Simulation summary

In$_{2}$PN (space group P3m1) by r2SCAN meta-GGA -> enthalpy of formation -0.07 eV atom⁻¹
Ga$_{2}$AlBAs$_{4}$ (space group I-42m) by PBEsol+D3(BJ) (remark: doubtful: it includes the strain energy of another functional's geometry) -> enthalpy of formation -0.16 eV atom⁻¹
LiCu$_{3}$ intermetallic (space group Pmm2) by optB88-vdW -> enthalpy of formation -0.05 eV atom⁻¹
AlInGaBAs4 (space group Pm) by GGA-PBEsol -> enthalpy of formation -0.10 eV atom⁻¹
CoAuSn4 (space group P4/mmm) by HSE06 hybrid DFT (remark: doubtful: it includes the strain energy of another functional's geometry) -> enthalpy of formation 0.06 eV atom⁻¹
potassium tellurate(IV) (space group Cc) by GGA-PBEsol -> enthalpy of formation -1.50 eV atom⁻¹
SeAsPO$_{6}$F$_{2}$ (space group P3) by LAK (remark: doubtful: it includes the strain energy of another functional's geometry) -> enthalpy of formation -1.56 eV atom⁻¹
Rh$_{2}$CuAl intermetallic (space group P4/mmm) by MACE-MPA-0 (machine-learned potential) -> enthalpy of formation -0.55 eV atom⁻¹